DFT results

formula, case, functional, remark, "log10 of the permeability in mol/(m s Pa) (that cell's, dilute gas, 25 °C)", "log10 of the permeability in mol/(m s Pa) (that cell's, dilute gas, 200 °C)", "log10 of the permeability in mol/(m s Pa) (that cell's, dilute gas, 400 °C)", "log10 of the permeability in mol/(m s Pa) (that cell's, dilute gas, 900 °C)"
amorphous TiSi2O6, "one He atom, at one cell's bottleneck, in a ring of 3 Ti, 3 Si and 6 O atoms, centred 2.24 Å from the nearest atom of the undisturbed glass, closest contact He to O 2.38 Å", transition-state theory on r2SCAN+rVV10, not checked against measurements; a learned potential made the glass; uncertain by an order of magnitude or more; a real film may be far more permeable, -18.2, -16.4, -15.4, -14.4